Computed values

AlInN10Sc8 in P2/m, (001)-plane biaxial strain: +1.5% by DFT-LDA => a 5.513 Å, b lattice parameter 3.182 Å, lattice parameter c 12.71 Å, mass density 4.825 g/cm3, average nearest-neighbor distance 2.198 Å, minimum first-shell distance around In 2.254 Å
LaLiO8W2 in I-4 by DFT (PBEsol) => a 5.297 Å, lattice parameter c 11.26 Å, mass density 6.745 g/cm3, average nearest-neighbor distance 1.907 Å
CCrNbSi in R3m by DFT (PBEsol) => a 2.969 Å, lattice parameter c 19.16 Å, mass density 6.300 g/cm3, average nearest-neighbor distance 2.163 Å, minimum first-shell distance around C 1.944 Å, longest C–X distance (X = first-shell neighbor) 2.167 Å
GeS in R3m, (0001)-plane biaxial strain: +1.5% by DFT-LDA => a 3.793 Å, lattice parameter c 9.212 Å, mass density 4.544 g/cm3, average nearest-neighbor distance 2.571 Å, minimum first-shell distance around S 2.571 Å, longest S–X distance (X = first-shell neighbor) 2.787 Å [observed: unstrained GeS (amorphous): density 3.31 g/cm³ (freshly precipitated powder)]